compound & symmetry & case & method & remark & energy of formation for net charge -1 with the electron chemical potential at the VBM [eV] \\
\hline
Cu2TiTe3 & C2/m, monoclinic & fluorine replacing tellurium, Wyckoff position 4i (0.42, 0, 0.64), at the chemical potential limit that most favours the defect & r2SCAN with HSE06 band edges & further charges may be stable & 2.14 \\